{"formula": "ScPSe₃S", "sg": "P-1", "case": "point defect Seᵢ", "xc": "r2SCAN+rVV10 with HSE06 band edges", "remark": "further charges may be stable", "transition level above valence band (+2/+1) [eV]": 0.53, "transition level below conduction band (+2/+1) [eV]": 1.47, "transition level above valence band (+1/0) [eV]": 0.74, "transition level below conduction band (+1/0) [eV]": 1.26}
{"formula": "InP", "case": "v(In)-N(P) pair", "xc": "HSE", "remark": "N_P–v_In(+3) can rearrange into a lower defect; the host may rearrange around N_P–v_In(+3); N_P–v_In can rearrange into a lower defect", "net spin moment (charge +3) [μB]": 0}
{"formula": "Ca₃Al₂As₄", "sg": "C2/c", "case": "point defect Asᵢ", "xc": "r2SCAN with HSE06 band edges", "zero phonon line (electron capture at charge 0) [eV]": 1.30, "relaxation energy (electron capture at charge 0) [eV]": 0.36, "mean phonon energy (electron capture at charge 0) [meV]": 27, "lower bound on the Huang Rhys factor (electron capture at charge 0)": 13.3, "classical barrier to nonradiative capture (electron capture at charge 0) [eV]": 0.62, "emission peak if radiative (electron capture at charge 0) [eV]": 0.94}
{"formula": "BaSrNb4O12", "sg": "P4/mmm", "case": "(001) surface, ending in half a plane of BaO2 over Nb2O4, from the bulk band edges", "xc": "r²SCAN", "ionization energy [eV]": 5.50}
{"formula": "m-ZrO₂", "case": "v(Zr)-Ge(Zr) pair", "xc": "HSE", "remark": "Ge_Zr–v_Zr(-4) may not be converged; Ge_Zr–v_Zr(-6) may not be converged", "transition level above valence band (-4/-6) [eV]": 4.36, "transition level below conduction band (-4/-6) [eV]": 0.85}
{"formula": "NiAs-type NiSe", "case": "(10-10) slab, terminated by Se over 2 Ni", "xc": "r²SCAN", "surface energy [J/m2]": 0.73}
{"formula": "ordered ZnTe₀.₅Se₀.₅", "sg": "Cm", "case": "point defect Te(Zn), site at 0.24 0 0.75, multiplicity 2, Wyckoff letter a", "xc": "HSE", "transition level above valence band (+2/+1) [eV]": 0.19, "transition level below conduction band (+2/+1) [eV]": 1.91, "transition level above valence band (+1/0) [eV]": 0.67, "transition level below conduction band (+1/0) [eV]": 1.43, "transition level above valence band (0/-1) [eV]": 1.60, "transition level below conduction band (0/-1) [eV]": 0.51}
{"formula": "LiBeP", "sg": "P4/nmm", "case": "point defect Be(Li), at the chemical potential limit most favorable to the defect", "xc": "r2SCAN with HSE06 band edges", "formation energy with Fermi level in mid gap [eV]": 1.33}
{"formula": "HfO₂", "case": "zirconium diffusing interstitially, polar orthorhombic, q = +2, unpaired electrons: 2", "xc": "r²SCAN", "remark": "The search reached its limit of time before it had tried every likely hop, so a lower path is likelier than usual; r2SCAN's barrier changed by +0.51 eV from the smaller supercell to the larger, so it may not be converged in the cell's size; If the spin changes on the way, to 0 unpaired electrons, the barrier in r2SCAN could be as low as 2.00 eV; If the spin changes on the way, to 0 unpaired electrons, the barrier in HSE06 could be as low as 2.05 eV; this method missed its lab check", "migration barrier (within the (0 1 0) plane) [eV]": 2.70}
{"formula": "10H-ZnS", "case": "point defect v(Zn)⁰, Wyckoff 2b, x = 1/3, y = 2/3, z = 0.1, under zinc-rich conditions", "xc": "r²SCAN", "formation energy [eV]": 4.66}
{"formula": "ZnBeSe2", "sg": "I-42d", "case": "V on Zn's site", "xc": "r2SCAN with HSE06 band edges", "emission width at 300 K (electron capture at charge +1) [eV]": 0.34}
{"formula": "Ba₃Si₄P₆", "sg": "P2₁/m", "case": "point defect C(P), 4f site at (0.29, 0.0, 0.18)", "xc": "HSE", "transition level above valence band (+1/-1) [eV]": 0.60, "transition level below conduction band (+1/-1) [eV]": 0.48}
{"formula": "HgAl₂S₄", "sg": "I-4", "case": "(100) slab, terminated by a half-occupied layer of S over a half-occupied layer of S and HgAl₂", "xc": "r²SCAN", "outer atoms move out from slab middle (S) [Å]": 0.11}
{"formula": "AgCo₂S₄", "sg": "Fd-3m", "case": "point defect v(Ag)⁰, μ_Ag at the Ag-rich limit", "xc": "r²SCAN", "formation energy [eV]": 1.18}
{"formula": "In₂TeO₆", "sg": "P321", "case": "(10-10) slab, terminated by 2 O over O", "xc": "r²SCAN", "surface energy [J/m2]": 1.56}
{"formula": "CuWO4", "sg": "P-1", "case": "(001) surface, ending in O over Cu", "xc": "r²SCAN", "calculated gap at face [eV]": 0.89}